the aqueous cleavage of the Mo-O bond of MoO2(OH)-OMoO2OH (a cluster model of MoO3) by water, 3 further explicit waters, in pure water, hydrolysis by ωB97M-V/C-PCM//B3LYP-D4 (remark: this method missed its lab check; includes the metal's uptake of water; the metal may hold too few waters; forms with a further bridge, which can be much lower, were left out) -> relative Gibbs energy of the pre-reactive complex (25 °C, separated reactants as zero) 17.7 kJ/mol, Gibbs free energy of the product complex relative to the separated reactants at 25 °C 34.2 kJ/mol
antiparallel bilayer of SnSe2 on ZrSe2 with its upper layer shifted 5/12 of the cell's long diagonal from AbC CbA stacking, sites lettered from the bottom, anions in capitals, strained to a common lattice, AbC AcB is at 1/3 by r2SCAN+rVV10 (remark: not checked against measurements) -> E_tot − E_tot(AbC AcB stacking) 10.64 meV per unit cell, interlayer distance between facing atomic planes 3.179 Å, change in electrostatic potential from the bottom vacuum to the top vacuum 56.9 mV
interstitial O2 molecule in amorphous In-Ga-Zn oxide (In:Ga:Zn = 2:1:3), at a site beside a void where it rests at charge 0 as a triplet O2 molecule, with O bonded to Zn at 2.29 Å, and O bonded to In at 2.55 Å, Fermi level at the conduction band minimum, against O2 gas by r²SCAN (remark: a learned potential made the glass; not checked against measurements, and a related check on crystals missed; without dispersion; one site in one model) -> energy of formation for charge state 0 1.98 eV, energy of formation for charge state -1 1.18 eV
interstitial N atom beneath the tetragonal MoSi2(112) surface with Si termination, the most weakly bound atom of an adsorbed layer of 4.8 N atoms/nm² (4 per cell), with the others left on the surface, most stable site up to 2.15 Å deep by BEEF-vdW on rescaled rev-vdW-DF2 geometries (remark: the same calculation in rev-vdW-DF2 missed its lab check on pure metals) -> energy relative to the N adatom 1.64 eV
the gas-phase dissociative ionization e⁻ + MoMeCl3 → MoCl3⁺ + CH3 + 2 e⁻ by r2SCAN-D4//ωB97X-D3(BJ) (remark: not checked against measurements) -> E_th (thermochemical, 0 K) 11.07 eV
P21/c ZrO2 doped with 12.5% Ce on cation sites, the dopants filling adjacent cation planes in turn perpendicular to the b axis of the polar phase, stress-free, Zr28Ce4O64 cell by r2SCAN+rVV10 -> average clamped static dielectric constant 21.8, smallest eigenvalue of the static ε_r tensor at zero strain change 18.4, intermediate principal component of the static permittivity tensor (clamped) 22.6, largest principal low-frequency dielectric constant, clamped (fixed strain) 24.3
C2H2 on an otherwise clean Cu(111) surface, coverage 1.14 per nm², intact by vdW-DF2 (remark: the same calculation in r2SCAN+rVV10 missed its lab check) -> adsorption energy (negative if bound) -0.35 eV
amorphous InGaZnO4, O atom (bonded to 2 In, 1 Ga and 1 Zn; 3.26 Å from the defect) at an O vacancy (charge 0; the missing O was bonded to 3 In and 1 Ga; nearest metals In at 1.9 Å, In at 2.0 Å, In at 2.5 Å, Ga at 2.5 Å and Ga at 2.9 Å) by r²SCAN (remark: such values missed their lab check; a learned potential made the glass) -> ¹⁷O QCC (C_Q) -2.85 MHz, asymmetry parameter of the nuclear quadrupole interaction 0.70
gas-phase dissociation YCl3(OMe2) → YCl2(OMe2) + Cl by r2SCAN-D4//ωB97X-D3(BJ) (remark: not checked against measurements) -> energy required to break the bond at T = 0 K 5.59 eV
HfCp(NMe2)3 adsorbed on hydroxylated hexagonal La2O3(0001), with 10.0 OH per nm², coverage 0.83 per nm², intact by ωB97M-V//r2SCAN+rVV10 (remark: not checked against measurements; one of several forms of this termination; the surface is metastable, as it has a lower form) -> adsorption energy (negative if bound) -1.43 eV
the gas-phase abstraction MoBr4 + CH3 → MoBr3 + CH3Br by PW6B95-D3(BJ)//ωB97X-D3(BJ) (remark: the same calculation in ωB97M-V missed its lab check on activation energies) -> ΔH_act at 298 K (quartet PES, separated reactants as zero) 14.0 kJ/mol
hydroxylated wurtzite ZnO(0001), with 5.6 bridging OH per nm², etch step *Zn + *OH + HCl(g) → *Zn-Cl + H2O(g) (HCl turning OH into H2O), 1.08 nm² cell by RPBE//r2SCAN+rVV10 (remark: not checked against measurements; no saddle was found; the polar slab has an unscreened field) -> highest overall barrier between any state and a later state, with the desorption step counted 0.65 eV
Si2Ti (No. 70), substitutional magnesium impurity at the silicon site (MgSi), with a the shortest axis and c the longest by RPBE (remark: not checked against measurements) -> relative formation energy of Mg (most stable site = 0) under extreme Ti-rich conditions, at which a native defect forms at no energy cost 0.00 eV, relative formation energy of Mg (most stable site = 0) under extreme Si-rich conditions, at which a native defect forms at no energy cost 2.95 eV, defect formation energy relative to the lowest-energy Mg site, with chemical potentials halfway between their extremes 0.43 eV
electron-impact fragmentation of GeF2Cl2 gas into the cation GeFCl2⁺ and the atomic anion F⁻ by CCSD(T)//ωB97X-D3(BJ) (remark: not checked against measurements) -> E_th (thermochemical, 0 K) 10.78 eV
amorphous indium gallium zinc oxide with an atomic ratio of In:Ga:Zn = 3:2:1, O atom (neighbours Ga at 1.95 Å (which has 4 O), Ga at 1.98 Å (4 O), Zn at 2.00 Å (4 O), In at 2.06 Å (4 O); 2.88 Å from the defect) at an O vacancy holding one H (charge +1; as H on metal; the missing O was bonded to 2 In, 1 Ga and 1 Zn; nearest metals Ga at 1.9 Å, Zn at 2.5 Å, In at 2.7 Å, In at 3.1 Å and In at 3.6 Å) by r2SCAN ΔSCF (remark: not checked against measurements; a learned potential made the glass; without the cell's charged background, about 0.2 eV higher per unit of positive charge) -> O 1s core-level shift (CLS) from the mean O binding energy in the pristine film 1.57 eV
amorphous indium gallium zinc oxide with an atomic ratio of In:Ga:Zn = 1:3:2, nearest metal to an H on metal at an O vacancy holding one H (charge +1) by LAK ΔSCF on r2SCAN geometries (remark: not checked against measurements; a learned potential made the glass) -> Ga 2p XPS BE shift variability between sites where the probed atom is Ga (1 SD, n = 14) 0.28 eV
electron-impact fragmentation of RhCl(CO)2 gas into the cation Rh(CO)2⁺ and the atomic anion Cl⁻ by ωB97M-V//ωB97X-D3(BJ) (remark: not checked against measurements; a ground state's spin is unsure) -> E_th (thermochemical, 0 K) 7.75 eV
chlorine-covered 2×1 silicon (001) surface, band of the symmetric Si-Cl stretch of Cl bonded to Si (mixed with the motion of the slab's own bonds; Si-Si stretch of Si bonded to three Cl and Si; one mode per cell) at the reacting site after the step SiCl2(g) + Cl* → SiCl3* (at a surface Si atom), 2.4 nm² cell by r2SCAN+rVV10 (remark: the product may have lower forms; less sure, as it couples to atoms that were held) -> ω_harm 397 1/cm
bixbyite In2O3, carbon–carbon defect pair (CO–CO), charge +4, C1 symmetry, local vibrational mode: the highest of 6 found about its light atoms, shared by the defect's C and C by r²SCAN (remark: its lab check passed, but had no case like this; further local modes may be missing) -> harmonic vibrational wavenumber 1407 1/cm, ω_harm (both defect ¹²C → ¹³C) 1353 1/cm
gas-phase dissociative electron attachment e⁻ + Al(NMe2)3 → Al(NMe2)2 + NMe2⁻ by ωB97M-V//ωB97X-D3(BJ) (remark: not checked against measurements) -> E_th (thermochemical, 0 K) 3.61 eV
amorphous Si3N4 with 4.3 NH2 and 4.3 NH per nm², reaction Mo(MeCp)(CO)2(NO) → Mo(MeCp)(CO)(NO)* + CO (Mo(MeCp)(CO)2(NO) = dicarbonyl(methylcyclopentadienyl)(nitrosyl)molybdenum) at a full inhibitor layer of acetylacetone (enol) (bound by Hacac + NH2* → C5H7O2* + NH3; 3.4 per nm²), 1.16 nm² cell, gas at 10 Pa by transition-state theory on HSE06-D3(BJ)//r2SCAN+rVV10 (remark: not checked against measurements; from a constrained structure, not a true saddle; its edge-sharing tetrahedra may be unusually reactive; one patch of a glass that a learned potential made; the final products' energy is unknown; the slab has a lower form; with estimated vibrations) -> log10 of the site-normalized net reaction rate in s⁻¹ at 150 °C, with competing channels neglected -52.5, log10 of the site-normalized net reaction rate in s⁻¹ at 250 °C, with competing channels neglected -42.8, log10 of the site-normalized net reaction rate in s⁻¹ at 350 °C, with competing channels neglected -36.2
first intermediate in the aqueous cleavage of the Si-N bond of Si(OH)3-NHSi(OH)3 (a cluster model of silicon nitride) by water, 3 further explicit waters, in pure water, associative path; at this point: adduct by B3LYP-D4/C-PCM -> Si–N(leaving group) distance 1.915 Å
MoO2Cl2 on an a-HfO2 slab with a surface density of 6.7 F per nm², coverage 0.84 per nm², reacted: split into MoO2Cl (on Hf and O) and Cl (on Hf), 1 Mo-Cl bond opened by r2SCAN+rVV10 (remark: not checked against measurements; one small patch, and a learned potential made the glass; the surface is metastable, as it has a lower form; other products may be lower) -> adsorption energy of the reacted state relative to the gas-phase molecule (negative if exothermic) -1.67 eV
gas-phase reaction SiHF3 → SiHF2 + F by ωB97M(2)//PBE0-D3(BJ) -> bond-breaking enthalpy at 298 K 677.0 kJ/mol
freestanding ZrO2 membrane with (101) faces and 12 cation layers, derived from the polar oIII polymorph (Pca2_1), polar axis c, 1×2 cell, with 1 × (O²⁻ added on the positive face and O²⁻ taken off on the negative face) per 74 Å² cell by r2SCAN+rVV10 (remark: not checked against measurements; the k-mesh can miss a band edge) -> E_ea relative to the bulk conduction-band edge (positively polarised face) 2.52 eV, electron affinity of the P− face measured from the bulk E_C 1.94 eV
freestanding Hf0.5Zr0.5O2 membrane with (101) faces and 8 cation layers, derived from the polar oIII polymorph (Pca2_1), polar axis c, Hf and Zr in alternate planes, with 3 H2O taken up on each face per 37 Å² cell by r2SCAN+rVV10 (remark: not checked against measurements; it may have no barrier to the lower form; only metastable) -> interlayer separation Δz between cation planes 1 and 2 (plane 1 at the positive polar surface) 1.585 Å, interlayer separation Δz between cation planes 2 and 3 (plane 1 at the positive polar surface) 1.903 Å, interlayer separation Δz between cation planes 3 and 4 (plane 1 at the positive polar surface) 1.837 Å, interlayer separation Δz between cation planes 4 and 5 (plane 1 at the positive polar surface) 1.828 Å, interlayer separation Δz between cation planes 5 and 6 (plane 1 at the positive polar surface) 1.846 Å, interlayer separation Δz between cation planes 6 and 7 (plane 1 at the positive polar surface) 1.818 Å
AuCaGa (No. 62), r2SCAN structure, axes b < a < c by LAK -> average carrier speed at the Fermi level 6.57 ×10⁵ m/s
clean Pt(111), one impact of a neutral 6.8 eV Xe atom, incident at 30° from the normal, on a line that passes 1.91 Å from Pt at the top and 0.58 Å from Pt at the top, slab at 0 K, depths below the host's highest atom, negative above it by r2SCAN molecular dynamics (remark: one trajectory, not a mean) -> net potential-energy increase ΔE_p after 1.3 fs -0.06 eV, net potential-energy increase ΔE_p after 24 fs -0.11 eV, net potential-energy increase ΔE_p after 44.4 fs -0.11 eV, net potential-energy increase ΔE_p after 64.9 fs 0.20 eV, net potential-energy increase ΔE_p after 86.6 fs 1.66 eV, net potential-energy increase ΔE_p after 119.7 fs 3.64 eV
gaseous RhF5⁻, doublet, anion of: rhodium pentafluoride by PBE0-D3(BJ)//ωB97X-D3(BJ) -> change in electronic energy from doublet to quartet 0.43 eV
aluminum–ligand bond scission Al(N(CH3)2)Cl2* → AlCl2* + N(CH3)2* on Al/Co-terminated CoAl(110) by r2SCAN+rVV10//rev-vdW-DF2 (remark: the same calculation in rev-vdW-DF2 missed its lab check; the slab's lower magnetic state isn't used) -> energy barrier for the surface reaction from the adsorbed initial state 0.35 eV, transition-state energy relative to the gas-phase reactant -2.18 eV
the gas-phase ion-pair formation e⁻ + GeClI2 → GeClI⁺ + I⁻ + e⁻ by ωB97M-V//ωB97X-D3(BJ) (remark: not checked against measurements) -> E_th (thermochemical, 0 K) 7.33 eV
alpha-Al2O3 (No. 167), hydrogen–magnesium defect pair (H_i–Mg_Al), charge -1, spin 1/2, about C3 symmetry, nucleus: H with 1 Mg at 1.90 Å, 1 Al at 1.91 Å and 6 O at 2.03 to 2.10 Å, part of the defect and with the most spin by HSE06 (remark: this charge is never the stable one) -> ¹H principal hyperfine coupling constant (smallest in magnitude) 1423 MHz, ¹H hyperfine parameter A_2 (principal values ordered by magnitude) 1423 MHz, largest-magnitude principal value of the ¹H hyperfine tensor 1446 MHz